r2SCAN+D3(BJ) gives Ga₃TeSe₂ [Cm] (+0.5% biaxial strain in the (001) plane) (remark: without LO-TO splitting) an ω_max(Γ) of 301 cm^-1.
SevenNet-l3i5 (machine-learned potential) predicts that PdAu₄Sn [C2/m] (remark: without LO-TO splitting) has an ω_max(Γ) of 127 cm^-1.